1. Co2AgCu3 (No. 156): EAM (force field) G_VRH 32.64 GPa, Hill-averaged Young's modulus 90.08 GPa, elastic modulus C11 172.4 GPa, elastic modulus C12 114.0 GPa, elastic modulus C13 83.94 GPa, elastic modulus C33 218.3 GPa
2. TiGeSe4 (No. 88): PET-MAD-S 1.6 (machine-learned potential) G_VRH 25.75 GPa, Hill-averaged Young's modulus 70.16 GPa, elastic modulus C11 142.6 GPa, elastic modulus C12 55.76 GPa, elastic modulus C13 60.58 GPa, elastic modulus C33 126.0 GPa
3. rutile (titanium dioxide): MACE-MPA-0 (machine-learned potential) G_VRH 103.6 GPa, Hill-averaged Young's modulus 264.8 GPa, elastic modulus C11 248.1 GPa, elastic modulus C12 166.8 GPa, elastic modulus C13 139.0 GPa, elastic modulus C33 436.9 GPa; vs measured: shear modulus = 111 GPa (rutile), Young's modulus = 290 GPa (rutile), C11 = 267.4 GPa (rutile, single crystal), C12 = 176.6 GPa (rutile), C13 = 149 GPa (rutile, single crystal, 293 K), C33 = 480 GPa (rutile, 298 K)
4. Mo2WPt6Cu2Ni (No. 38): MACE-MPA-0 (machine-learned potential) G_VRH 91.43 GPa, Hill-averaged Young's modulus 240.5 GPa, frequency of the highest optical mode at Γ in the computed cell 197.6 cm⁻¹, ΔE_mix vs. Cmmm Mo2WPt6Cu3 and Cmmm Mo2WPt6Ni3 4.491 meV per atom, isotropic Poisson ratio (VRH) 0.315, speed of sound (longitudinal, polycrystalline) 4.557 km/s
5. Sc2Rh6B (No. 225): MACE-MPA-0 (machine-learned potential) G_VRH 77.21 GPa, Hill-averaged Young's modulus 204.4 GPa, elastic modulus C11 276.2 GPa, elastic modulus C12 151.6 GPa, elastic modulus C44 89.15 GPa, isotropic Poisson ratio (VRH) 0.324
6. TaAt4 (No. 12): rVV10 G_VRH 9.58 GPa, Hill-averaged Young's modulus 24.92 GPa, isotropic Poisson ratio (VRH) 0.300
7. Cd4Zn2Se5Te (No. 8): Stillinger-Weber (force field) G_VRH 30.72 GPa, Hill-averaged Young's modulus 78.30 GPa, isotropic Poisson ratio (VRH) 0.275, speed of sound (longitudinal, polycrystalline) 4.179 km/s, shear sound speed (polycrystalline) 2.329 km/s, θ_D from the mean sound velocity 257.5 K
8. ScCr2Ga4 (No. 139): MACE-MPA-0 (machine-learned potential) G_VRH 60.34 GPa, Hill-averaged Young's modulus 152.4 GPa, elastic modulus C11 182.4 GPa, elastic modulus C12 115.6 GPa, elastic modulus C13 53.81 GPa, elastic modulus C33 167.6 GPa
9. Ti2CoIrGe2 (No. 26): PET-OMat-S (machine-learned potential) G_VRH 69.17 GPa, Hill-averaged Young's modulus 182.9 GPa, frequency of the highest optical mode at Γ in the computed cell 302.4 cm⁻¹, ΔE_mix vs. Pnma TiIrGe and Pnma TiCoGe -2.092 meV per atom, isotropic Poisson ratio (VRH) 0.322, speed of sound (longitudinal, polycrystalline) 5.333 km/s
10. LiAgAl2Sn2Se8 (No. 44): SevenNet-0 (machine-learned potential) G_VRH 14.66 GPa, Hill-averaged Young's modulus 40.08 GPa, frequency of the highest optical mode at Γ in the computed cell 344.4 cm⁻¹, ΔE_mix vs. Imma AgAlSnSe4 and Imma LiAlSnSe4 -0.513 meV per atom, isotropic Poisson ratio (VRH) 0.367, speed of sound (longitudinal, polycrystalline) 3.708 km/s
11. PdAgF4 (No. 14): SevenNet-l3i5 (machine-learned potential) G_VRH 12.31 GPa, Hill-averaged Young's modulus 33.23 GPa, isotropic Poisson ratio (VRH) 0.349, speed of sound (longitudinal, polycrystalline) 3.100 km/s, shear sound speed (polycrystalline) 1.491 km/s, θ_D from the mean sound velocity 204.7 K
12. CoNiZn2 (No. 225): PET-OMat-S (machine-learned potential) G_VRH 67.37 GPa, Hill-averaged Young's modulus 176.3 GPa, elastic modulus C11 192.3 GPa, elastic modulus C12 134.0 GPa, elastic modulus C44 116.7 GPa, isotropic Poisson ratio (VRH) 0.308
13. TiCu5 (No. 216): EAM (force field) G_VRH 47.98 GPa, Hill-averaged Young's modulus 125.1 GPa, elastic modulus C11 155.2 GPa, elastic modulus C12 82.17 GPa, elastic modulus C44 57.59 GPa, isotropic Poisson ratio (VRH) 0.304
14. Sc4Pt3Ga (R-3m): PET-OMat-S (machine-learned potential) G_VRH 29.98 GPa, Hill-averaged Young's modulus 83.02 GPa, elastic modulus C11 175.8 GPa, elastic modulus C12 99.25 GPa, elastic modulus C13 85.56 GPa, elastic modulus C33 185.3 GPa
15. Na3AgTe4O14 (C2/m): SevenNet-0 (machine-learned potential) G_VRH 58.91 GPa, Hill-averaged Young's modulus 145.6 GPa, frequency of the highest optical mode at Γ in the computed cell 731.0 cm⁻¹, ΔE_mix vs. Imma Ag2Te2O7 and Imma Na2Te2O7 -7.062 meV per atom, isotropic Poisson ratio (VRH) 0.236, speed of sound (longitudinal, polycrystalline) 5.700 km/s
16. Ru2Pt2NiAl5 (P4/mmm): DFT-PBEsol G_VRH 85.43 GPa, Hill-averaged Young's modulus 224.6 GPa, elastic modulus C11 267.6 GPa, elastic modulus C12 162.7 GPa, elastic modulus C13 162.8 GPa, elastic modulus C33 309.3 GPa
17. Rb8Na4BiAs3 (Imm2): DFT-r2SCAN G_VRH 8.57 GPa, Hill-averaged Young's modulus 21.43 GPa, frequency of the highest optical mode at Γ in the computed cell 159.1 cm⁻¹, ΔE_mix vs. P63/mmc Rb2NaBi and P63/mmc Rb2NaAs 7.679 meV per atom, isotropic Poisson ratio (VRH) 0.251, speed of sound (longitudinal, polycrystalline) 2.786 km/s
18. Ti2Ru3Ga (P4/mmm): PET-OMat-S (machine-learned potential) G_VRH 97.44 GPa, Hill-averaged Young's modulus 251.7 GPa, elastic modulus C11 357.9 GPa, elastic modulus C12 126.3 GPa, elastic modulus C13 122.3 GPa, elastic modulus C33 352.2 GPa
19. CrCo2 (No. 63): PET-OMat-S (machine-learned potential) G_VRH 113.4 GPa, Hill-averaged Young's modulus 289.3 GPa, isotropic Poisson ratio (VRH) 0.276, speed of sound (longitudinal, polycrystalline) 6.436 km/s, shear sound speed (polycrystalline) 3.581 km/s, θ_D from the mean sound velocity 539.9 K
20. Hf2Zr2N3 (No. 12): PET-MAD-S 1.6 (machine-learned potential) G_VRH 122.2 GPa, Hill-averaged Young's modulus 302.5 GPa, isotropic Poisson ratio (VRH) 0.238, speed of sound (longitudinal, polycrystalline) 5.918 km/s, shear sound speed (polycrystalline) 3.470 km/s, θ_D from the mean sound velocity 479.9 K
21. Hf6CoPd2 (No. 38): PET-OMat-S (machine-learned potential) G_VRH 32.39 GPa, Hill-averaged Young's modulus 89.39 GPa, isotropic Poisson ratio (VRH) 0.380, speed of sound (longitudinal, polycrystalline) 3.596 km/s, shear sound speed (polycrystalline) 1.584 km/s, θ_D from the mean sound velocity 198.8 K
22. Co11NiZn4C2 (No. 107): SevenNet-0 (machine-learned potential) G_VRH 60.31 GPa, Hill-averaged Young's modulus 163.5 GPa, frequency of the highest optical mode at Γ in the computed cell 581.8 cm⁻¹, ΔE_mix vs. P4/mmm Ni6Zn2C and P4/mmm Co6Zn2C 1.329 meV per atom, isotropic Poisson ratio (VRH) 0.356, speed of sound (longitudinal, polycrystalline) 5.689 km/s
23. Pt2Ag7 (P-62m): PET-OMAD-S (machine-learned potential) G_VRH 32.61 GPa, Hill-averaged Young's modulus 90.68 GPa, elastic modulus C11 203.9 GPa, elastic modulus C12 121.6 GPa, elastic modulus C13 89.82 GPa, elastic modulus C33 233.6 GPa
24. VMo2CrN4 (No. 156): MACE-MPA-0 (machine-learned potential) G_VRH 162.6 GPa, Hill-averaged Young's modulus 423.8 GPa, elastic modulus C11 559.0 GPa, elastic modulus C12 238.4 GPa, elastic modulus C13 241.1 GPa, elastic modulus C33 676.4 GPa